hybrid DFT (HSE06) gives a C dopant on an O site next to an Al dopant on a Zr site in monoclinic zirconia (charge +2, spin 1/2, on the O site with 3 Zr at a mean 2.09 Å, about C1 symmetry, nucleus: Zr with 7 O at 2.03 to 2.36 Å, 3.41 Å from the atom with the most spin) (remark: the isotropic part lacks core polarization) an axial ⁹¹Zr hyperfine coupling b (A∥ = a + 2b) of -1.05 MHz.

HSE06 at r2SCAN's lattice gives a Zr dopant on a Sc site next to a N dopant on an O site in cubic scandium oxide (charge 0, C1 symmetry, local vibrational mode: the only one) (remark: its lab check passed, but had no case like this) a harmonic wavenumber of 764 cm-1.

binary-encounter-Bethe (BEB) theory on Hartree-Fock orbitals with an ωB97M-V threshold gives gaseous Si2Br6 (name: hexabromodisilane) (remark: this method missed its lab check) a peak total electron-impact ionization cross section of 27.4 Å².

HSE06-D3(BJ)//r2SCAN+rVV10 predicts that the etch step (*N)2(*NH)SiF + HCl(g) → (*N)(*NH)SiClF + *NH (HCl breaking the Si-N back bond (to *N)) on β-Si3N4(0001) with 6.0 F and 6.0 NH per nm² (1.50 nm² cell) (remark: one edge is a state of the slab's back) has a calculated gap of the thin slab with its surface states (before the step) of 4.98 eV, a highest occupied level of the slab (before the step, relative to vacuum) of -6.93 eV, a lowest unoccupied level of the slab (before the step, relative to vacuum) of -1.95 eV and a calculated gap of the thin slab with its surface states (with the products adsorbed) of 5.02 eV.

DD-PBE0 on HSE06 geometries predicts that a Sc dopant on an Al site next to a Hf dopant on an Al site in w-aluminum nitride (charge 0, spin 1/2, about C1 symmetry, nucleus: Sc with 4 N at 2.05 to 2.11 Å, part of the defect and with the most spin) (remark: transition-metal guests' couplings missed their lab check; the orbital term is left out, and may be large) has an isotropic ⁴⁵Sc hyperfine coupling a of 23.3 MHz and an axial ⁴⁵Sc hyperfine coupling b (A∥ = a + 2b) of 31.2 MHz.

r2SCAN on r2SCAN+rVV10 geometries predicts that a surface As atom (bonded to 2 Ga and In, and to C of the adsorbate; 0.4 Å below the adsorbate-free surface's top heavy atom) beside intact adsorbed hexafluoroacetylacetone (enol) on bare, unpassivated (110) In0.5Ga0.5As (areal coverage of 0.69 per square nanometer) (remark: the alloy is an ordered stand-in) has a Bader charge of As (ground state) of -0.35 e and a Bader charge of As (with the core hole, counting its charge) of -0.48 e.

DFT (r2SCAN) gives an O atom (neighbours In at 2.00 Å (which has 4 O), In at 2.08 Å (6 O), In at 2.14 Å (4 O); 3.24 Å from the defect) at an O vacancy holding one H (charge -1; as H on metal; the missing O was bonded to 3 In and 1 Zn; nearest metals Zn at 1.7 Å, In at 1.9 Å, In at 2.0 Å, In at 2.4 Å and Ga at 3.7 Å) in amorphous multicomponent oxide with In, Ga and Zn cations in a mole ratio of 2:1:1 (remark: such values missed their lab check; a learned potential made the glass; it may ionize in a larger cell; metals trap two of the electrons, and in HSE06 such forms are almost never as stable as charge +1; the sign means little, as η is near 1) a quadrupole coupling C_Q of ¹⁷O of -5.48 MHz and a field-gradient asymmetry η of 0.92.

HSE06 at r2SCAN's lattice gives Sn on Ga's site next to interstitial F in wurtzite GaN (P63mc) (charge 0, Cs symmetry, local vibrational mode: the 3rd highest of 6, mostly of atoms other than the defect's F) (remark: may lie within the host's longitudinal optical band) a harmonic wavenumber of 785 cm-1.

PBEsol at r2SCAN's lattice predicts that a vanadium dopant on a Si site next to a C-on-Si antisite defect in 4H-silicon carbide (polytype 4H, defect charge -1, local symmetry C1) (remark: the defect has a further local mode, which wasn't calculated) has a mean distance from C to 2 C neighbours (for the defect's C, 96-site cell, one k-point) of 1.625 Å.

HSE06 ΔSCF on r2SCAN+rVV10 geometries gives a Cl atom (in Cl3Si; bonded to Si) of the adsorbed product of the step SiCl3* → SiCl2* + Cl* (earlier: Si2Cl6 dissociates at its bond to SiCl3; SiCl3 = trichlorosilyl) on clean α-Al2O3(0001) (areal coverage of 0.73 per square nanometer) (remark: not checked against measurements; the product may have lower forms) a core-level Cl 2p3/2 binding-energy shift (relative to Cl bonded to Si in gaseous Si2Cl6) of -2.40 eV.

PBE0-D3(BJ)/SMD//B3LYP-D4 predicts that HF-mediated Si–N bond scission in the SiCN model cluster SiF3-NHCH3 in water (microsolvated by 3 extra waters, 1 mol/L etchant, associative route) (remark: this method missed its lab check; in ωB97M-V/SMD it lies below a neighboring minimum, so is no barrier from that side) has a Gibbs energy of the second transition state relative to the separated reactants (2 H transfers, 25 °C) of -7.7 kJ/mol.

ωB97M-V//r2SCAN+rVV10 gives the reaction Ni* + 2 F* + 2 Ga(NMe2)3(g) → Ni vacancy + Ni(NMe2)2(g) + 2 GaF(NMe2)2(g) at a top Ni atom (originally bonded to 5 F) on NiF2(110) slab (1.20 nm² slab cell) (remark: r2SCAN+rVV10 missed its lab check on which materials etch; its electronic state is in doubt) an overall reaction energy per atom removed of 5.28 eV.

ωB97M-V/C-PCM//B3LYP-D4 predicts that the H3PO4-aided aqueous reaction of water with the SiGe model cluster SiH(GeH3)2-OH that breaks the Si–O bond (microsolvated by 3 extra waters, 1 mol/L etchant, associative route) (remark: this method missed its lab check) has a Gibbs energy barrier at 25 °C (largest rise from the reactants or any minimum reached first) of 74.8 kJ/mol and a log10 of the Eyring rate per bond in s⁻¹ (25 °C, 1 mol/L of etchant) of -0.3.

r2SCAN+rVV10 predicts that a loss peak (mostly the O-H stretch of hydrogen-bonded OH bonded to two Hf) in the infrared difference spectrum (after less before, reacting groups only, field normal to the surface, 20 cm-1 line width) of the step O-H* + Si(nPr)Cl3 → O-Si(nPr)Cl2* + HCl on hydroxylated monoclinic HfO2(-111), with 2.3 terminal OH and 2.3 bridging OH per nm² (1.3 nm² cell) (remark: such values missed their lab check in r2SCAN+rVV10; the product may have lower forms) has a harmonic wavenumber of 3110 cm-1.

harmonic transition-state theory on r2SCAN+rVV10//rev-vdW-DF2 gives the reaction HCOOH* → COOH* + H* on Rh(211) precovered with 9.4 CO per nm² (1.07 nm² cell) (remark: the same calculation in rev-vdW-DF2 missed its lab check on clean surfaces' barriers; the barrier may be too high, as the path starts above the reactants' lowest state; any barrier to entering the layer is left out; the slab's lower magnetic state isn't used) a log10 of the reaction probability per collision from the gas (300 °C, if the layer doesn't block it) of -3.3.

hybrid DFT (HSE06) gives H at an interstitial site next to an Al dopant on a Ge site in quartz-type germanium dioxide (charge +1, spin 1/2, about C1 symmetry, nucleus: Al with 4 O at 1.69 to 1.82 Å, part of the defect, 1.82 Å from the atom with the most spin) (remark: HSE06, which gave the structure, may spread the hole too far; the isotropic part lacks core polarization) a principal ²⁷Al hyperfine value (smallest in size) of -27.3 MHz, a principal ²⁷Al hyperfine value (middle in size) of -30.1 MHz and a principal ²⁷Al hyperfine value (largest in size) of -30.7 MHz.